tricarbonyl(1,3-cyclohexadiene)ruthenium adsorbed on bare Cu(111), coverage 1.14 per nm², intact; rev-vdW-DF2 (remark: partly dissociated, with a bond stretched by over 18%; at best metastable, as a reacted form is lower in r2SCAN+rVV10); shortest bond from adsorbate Ru to surface Cu: 2.58 Å